Simulation summary

When Ti on Si's site next to interstitial F in 4H-SiC [P63mc] is calculated with HSE06 hybrid DFT (remark: shallow levels aren't counted), the highest stable charge state q_max is 1 e and the lowest stable net charge is -1 e.
When the (001) surface of LiAlCl4 [P21/c] (ending in 2 Cl over Li) is calculated with r2SCAN meta-GGA, the surface relaxation Δz of the outer Cl atoms (relative to the slab center, outward positive) is 0.05 Å.
We ran r2SCAN meta-GGA on the (100) surface plane of Rb2Gd4Cu4S9 (rubidium gadolinium copper sulfide) [C2/m] (half a plane of S termination above Rb) and found that its average surface stress (f_xx + f_yy)/2 (positive in tension) is -0.2 N/m.
When Zn on S's site in MgZn2S3 [Imm2] (site 4d at 0 0.17 0.26, in the growth that favours it most) is calculated with r2SCAN with HSE06 band edges (remark: further charges may be stable), the formation energy in the +2 charge state with the Fermi level at the valence band maximum is -0.75 eV, the formation energy in the +1 charge state with the Fermi level at the valence band maximum is 1.06 eV, the formation energy in the 0 charge state with the Fermi level at the valence band maximum is 3.17 eV, the formation energy in the -1 charge state with the Fermi level at the valence band maximum is 6.37 eV and the formation energy in the -2 charge state with the Fermi level at the valence band maximum is 10.08 eV.
When the (120) surface plane of Ta4Rh5Sb5 (tantalum rhodium antimonide) [I-4] (Ta4Rh5Sb5 termination above Ta4Rh5Sb5) is calculated with r2SCAN meta-GGA, the workfunction is 4.41 eV.
When intermetallic Sc3Rh4Zn(0001) [R-3m] (half a plane of Zn termination above Rh) is calculated with r2SCAN meta-GGA, the surface relaxation Δz of the outer Zn atoms (relative to the slab center, outward positive) is -0.20 Å.
We ran HSE06 hybrid DFT on Be on Al's site in alpha-Al2O3 [R-3c] and found that its (2+/+) thermodynamic transition level above the valence band edge is 0.37 eV, its (2+/+) thermodynamic transition level below the conduction band edge is 7.74 eV, its (+/0) thermodynamic transition level above the valence band edge is 0.82 eV, its (+/0) thermodynamic transition level below the conduction band edge is 7.28 eV, its (0/-) thermodynamic transition level above the valence band edge is 1.18 eV and its (0/-) thermodynamic transition level below the conduction band edge is 6.93 eV.
We ran r2SCAN+U on β-lithium vanadyl phosphate(100) (O termination above O, 2 Li and O and, on the other side, O termination above O2P) and found that its γ_avg is 1.06 J/m^2, its filled surface-state position with respect to the VB maximum is 0.25 eV, its depth of empty surface states below the conduction band minimum is 0.42 eV and its average isotropic surface stress (positive = tensile) is 1.8 N/m.